Calculated properties

Mo on the W site (MoW) in Pd2W in I4/mmm (11.1% Mo doping) was studied in r2SCAN, where its lattice constant a equals 2.753 Å, its lattice constant c equals 11.95 Å, its mean distance from the doped site to its 12 nearest neighbours equals 2.749 Å and its change in volume per atom equals -0.151 %.
AuIr5 in P2/m was studied in PBEsol, where its reflectance at 589 nm equals 76.58 %, its refractive index at 589 nm equals 2.641 and its refractive index at 193 nm equals 1.077.
Zr12C6AsP2Se3 in P-62m was studied in r2SCAN, where its formation energy equals -1.33 eV/atom.
Within HSE06, a (100)-oriented InCu8 surface in I4/mmm (t_film = 15.5 Å) (remark: doubtful: it includes the strain energy of another functional's geometry) is found to have a surface energy of 1.40 J/m2.
a (110)-oriented MoTa3N4 surface in P2/m (t_film = 12.5 Å) was studied in r2SCAN, where its density of states within about 0.2 eV of the Fermi level equals 0.378 states/eV per atom.
Within LDA, a (001)-oriented film of Y2Sb (t ≈ 8 Å, outermost Y atoms replaced with Lu) is found to have a density of states within about 0.2 eV of the Fermi level of 0.820 states/eV per atom.
MnFe2Pt in I4/mmm was studied in PBEsol (remark: not the ground state; without LO-TO splitting), where its highest zone-center phonon equals 300 cm-1.
Within PBEsol, Ru on the Cu site (RuCu) in Cu3Au-type Cu3Pd (1 out of 24) is found to have a density of states within about 0.4 eV of the Fermi level of 0.469 states/eV per atom, a spin polarisation near the Fermi level of -2.08 % and a largest spin moment on one atom of 0.510 μB.
The (101) surface of W4Rh5Zn in P4/mmm (5.4 Å film) was studied in HSE06, where its theoretical band gap equals 0.00 eV.
Within BEEF-vdW, a (100)-oriented CoHfSi surface in P4/nmm (t_film = 11.1 Å) (remark: doubtful: it includes the strain energy of another functional's geometry) is found to have a surface energy of 2.58 J/m2.
Nb on the Ag site (NbAg) in α′-InAg3 in Pm-3m (1 out of 24) was studied in r2SCAN+D3(BJ), where its density of states within about 0.4 eV of the Fermi level equals 0.304 states/eV per atom.
Within MACE-MPA-0 (machine-learned potential), PtNa2Se2 in Cmc21 is found to have a shear modulus (Hill average) of 12.85 GPa, a Young's modulus (Hill average) of 33.98 GPa, a Poisson's ratio (Hill average) of 0.322, a longitudinal speed of sound in a polycrystal of 2.914 km/s, a transverse speed of sound in a polycrystal of 1.493 km/s and an elastic Debye temperature of 175.1 K.
Al6Mo2Ti7Sc in C2 was studied in PBEsol (remark: doubtful: the average over energy may be far from the value at the Fermi level itself, and can even change the other way), where its density of states within about 0.4 eV of the Fermi level equals 0.751 states/eV per atom.
Within r2SCAN, RhNaRb2Br6 in P-3m1 is found to have a lattice constant a of 7.427 Å and a lattice constant c of 6.971 Å.
Within HSEsol, Sb substituting for Pb in a sheet of CaPb2O2Cl2 (1 in 10) (remark: doubtful) is found to have an ionization potential of 4.67 eV.
Within HSE12, the (010) surface of In2PAs in Cm (4.2 Å film) is found to have an electron affinity of 3.25 eV.
a (110)-oriented Heusler SnNiRh2 surface (t_film = 4.3 Å) was studied in PBEsol+SOC, where its density of states within about 0.2 eV of the Fermi level equals 1.368 states/eV per atom, its largest spin moment on one atom equals 0.785 μB and its largest orbital moment on one atom, in size equals 0.076 μB.
S on the O site (SO) in BiCuO2 in Immm (1 out of 16) was studied in LDA (remark: doubtful: it includes the strain energy of another functional's geometry), where its substitution energy equals 2.66 eV.
Within mBEEF, a neutral O interstitial in Mo6PtAl in P-4m2 (32-atom cell, from the pure elements) (remark: doubtful: it includes the strain energy of another functional's geometry) is found to have a formation energy of 0.20 eV.
Within HSE06@PBE, the (100) surface of InAlPAs in Pmn21 (8.2 Å film) is found to have an electron affinity of 3.73 eV.
The (110) surface of Co3Pt2Ni4 in C2/m (9.7 Å film) was studied in HISS (remark: doubtful: it includes the strain energy of another functional's geometry), where its surface energy equals 1.58 J/m2.
Within PBEsol, Al2CuPt3 in P4/mmm is found to have an elastic constant C33 of 259.3 GPa, an elastic constant C44 of 88.97 GPa, a Poisson's ratio (Hill average) of 0.340, a longitudinal speed of sound in a polycrystal of 4.699 km/s, a transverse speed of sound in a polycrystal of 2.312 km/s and an elastic Debye temperature of 321.7 K.
a (010)-oriented ordered In0.5Al0.5Sb surface in Cm (t_film = 5.6 Å) was studied in r2SCAN+D3(BJ) (remark: doubtful), where its density of states within about 0.2 eV of the Fermi level equals 0.358 states/eV per atom.
Mo3WP6Sb2 in Cm was studied in PET-OMAD-S (machine-learned potential), where its bulk modulus equals 166 GPa.
Se on the O site (SeO) in B1 ZnO (1 out of 27) was studied in mBEEF (remark: doubtful: it includes the strain energy of another functional's geometry), where its substitution energy equals 4.47 eV.
Within PBEsol, the (010) surface of ZrSnO4 in C2/c (10.6 Å film) is found to have an electron affinity of 4.72 eV.
Within PBEsol, a (010)-oriented RhCs4O4 surface in C2/m (t_film = 13.2 Å) is found to have a surface energy of 0.43 J/m2.
Within MEAM (force field), Al3TiN4 in I4/mmm is found to have a volume of 9.0 Å³/atom.
A neutral Hf vacancy (site 2 of 2) in Hf3ZrO8 in C2/m (36-atom cell) was studied in DD-RSH-CAM (remark: doubtful), where its theoretical widest gap near the Fermi level equals 4.089 eV.
A (110)-oriented film of ordered W0.5Mo0.5Pt2 (t ≈ 8 Å, outermost Mo atoms replaced with V) was studied in PBEsol, where its mean distance to the nearest neighbour equals 2.617 Å, its height between the outermost atoms equals 5.770 Å and its distance from a replaced site to the nearest atom of the rest of the film equals 2.566 Å.
Mo on the Mn site (MoMn) in orthorhombic Al6Mn (1 out of 4) was studied in MVS, where its density of states within about 0.4 eV of the Fermi level equals 0.276 states/eV per atom.
NiVO4 in C2/m was studied in r2SCAN, where its density of states within about 0.4 eV of the Fermi level equals 0.199 states/eV per atom, its spin polarisation near the Fermi level equals 95.01 % and its largest spin moment on one atom equals 0.926 μB.